DFT results

crystal, symmetry, case, lab value, theory, result
Ge5Si3, P3m1, +3% biaxial strain in the (0001) plane, -, PET-OMat-S (machine-learned potential), strain energy 20.05 meV per atom; avg. in-plane stress (+ = tension) 4.477 GPa
tetragonal Mn2AuSi, No. 123, -, -, PET-OMat-S (machine-learned potential), mean atomic volume 13 Å^3/atom
trigonal Mg2Zn2SSe3, No. 156, -, -, PBEsol, mean atomic volume 23 Å^3/atom
monoclinic AsPN2Cl4, No. 8, -, -, PBE+D3(BJ), volumetric mass density 2.404 g/cm³; ⟨d_NN⟩ 1.860 Å; cell parameter a 6.661 Å; cell length b 11.49 Å; c lattice constant 4.975 Å; cell angle beta (conventional cell) 90.36 degrees
monoclinic Hf2ZrSiS8, No. 8, -, -, HSE06@PBE, theoretical min. direct gap 1.964 eV
Au2CuInSb, P3m1, -, -, PBE, mean atomic volume 21 Å^3/atom
Si6GeC5, P31m, -1.5% uniaxial strain along [11-20], -, PET-MAD-S 1.6+D3(BJ) (machine-learned potential), mean atomic volume 11 Å^3/atom
Hf9V4As, P63/mmc, -, -, PBE, total magnetic moment per atom 0.0 μB per atom
trigonal ordered Cd0.5Zn0.5O, No. 156, "(0001) biaxial strain, ε_∥ = +2%, ε_⊥ = 0", -, HSE06, theoretical VBM–CBM gap 1.5 eV
tetragonal TiRuNiSi2, No. 119, -, -, PBE, E_form -0.6 eV atom⁻¹
tetragonal KSn2I5, No. 140, -, -, HSE06@PBE, theoretical VBM–CBM gap 2.1 eV
rutile niobium dioxide, -, -, "NbO2 (tetragonal, I41/a): Poisson's ratio = 0.319 (296 K, Hill average from single-crystal constants, ultrasonic pulse), longitudinal speed of sound = 7.877 km/s (298 K, Hill average from single-crystal constants, ultrasonic pulse), transverse speed of sound = 4.069 km/s (298 K, Hill average from single-crystal constants, ultrasonic pulse), Debye temperature = 594.8 K (296 K, from elastic constants, Hill average of measured single-crystal constants)", PBE, c33 346.1 GPa; c44 92.36 GPa; VRH Poisson's ratio 0.315; isotropic aggregate V_P 7.982 km/s; shear sound speed (polycrystalline) 4.149 km/s; Debye characteristic temperature from elastic data 604.0 K